Computed values

Within DFT-r2SCAN, orthorhombic Cu₆AgNi (Pmm2, orthorhombic) ((010) biaxial strain, ε = +1%) is found to have a cell parameter a of 2.639 angstrom, a b of 8.346 angstrom, a c of 4.448 angstrom, a ρ of 9.285 g/cm^3, a ⟨d_NN⟩ of 2.509 angstrom and a minimum distance from Ni to its nearest neighbors of 2.469 angstrom.

Within SOGGA, SrGeBr6 (Fm-3m) is found to have a calculated lowest direct bandgap of 0.292 eV.

orthorhombic PtSr₂CdO₅ (Immm, orthorhombic) was studied in DFT-r2SCAN (remark: doubtful), where its avg. NN distance at the Pt site (6 neighbors) equals 1.995 angstrom.

Within DFT-PBEsol, Ta7Ni (Pm-3) (remark: without LO-TO splitting) is found to have an ω_max(Γ) of 240 1/cm.

Within DFT (LDA), SiF4 (I-43m) (at 2 GPa) is found to have a V/N of 12.2 A^3/atom.

Within r2SCAN+rVV10, ZrTa2SnSe8 (P2/m) is found to have a ρ of 6.720 g/cm^3, a ⟨d_NN⟩ of 2.606 angstrom, a cell parameter a of 8.938 angstrom, a b of 3.661 angstrom, a c of 9.114 angstrom and a conventional unit-cell parameter β of 94.20 °.

orthorhombic In₇N₂PAs₄ (Imm2, orthorhombic) was studied in DFT-r2SCAN, where its cell parameter a equals 4.091 angstrom, its b equals 4.092 angstrom, its c equals 39.80 angstrom, its ρ equals 5.793 g/cm^3, its ⟨d_NN⟩ equals 2.455 angstrom and its minimum distance from As to its nearest neighbors equals 2.595 angstrom.

orthorhombic AuSi₄ (Ccce, orthorhombic) was studied in DFT-HSE06, where its heat of formation equals 0.36 eV atom⁻¹.

tetragonal In₃CuAg₁₂ (P4/mmm, tetragonal) was studied in DFT-r2SCAN, where its V/N equals 17.8 A^3/atom.

Within r2SCAN50, monoclinic Al₄GaBP₆ (Cm, monoclinic) (uniaxial [010] strain of +3%) is found to have a calculated bandgap of 3.88 eV.

orthorhombic Sn₂Cu₅ZnCa₄ (Amm2, orthorhombic) was studied in PET-OMAD-S (machine-learned potential) (remark: without LO-TO splitting), where its ω_max(Γ) equals 207 1/cm.

rhombohedral Cu₃K₂RbSb₂ (R3̄m, rhombohedral) (using the RbK₂Cu₃As₂ cell parameters) was studied in DD-PBE0+SOC, where its calculated lowest direct bandgap equals 1.670 eV.

orthorhombic Cu₅Zn₂Ni (Pmmm, orthorhombic) was studied in DFT-PBEsol, where its heat of formation equals -0.06 eV atom⁻¹.

Within DFT-r2SCAN, monoclinic ordered InGa₀.₅Al₀.₅O₃ (Cm, monoclinic) ((010) biaxial strain, ε = +0.5%) is found to have a cell parameter a of 12.37 angstrom, a b of 3.187 angstrom, a c of 5.978 angstrom, a ρ of 5.991 g/cm^3, a ⟨d_NN⟩ of 1.917 angstrom and a minimum distance from O to its nearest neighbors of 1.777 angstrom.

monoclinic ordered BaIrAl₃.₅In₀.₅ (P2/m, monoclinic) was studied in DFT-HSE06, where its heat of formation equals -0.56 eV atom⁻¹.

monoclinic Cd₂CaK₂Te₄ (C2/m, monoclinic) was studied in DFT-PBEsol, where its V/N equals 33.5 A^3/atom.